Computed values

elpasolite K$_{2}$LiAlF$_{6}$, gap: HSE06, wavelength: 150, thickness: 500
functional: r²SCAN with independent particles and HSE06's gap, at 150 nm
n at 150 nm (for ħω < direct E$_{g}$): 1.51
birefringence Δn at 150 nm for a photon energy below the direct gap: 0.000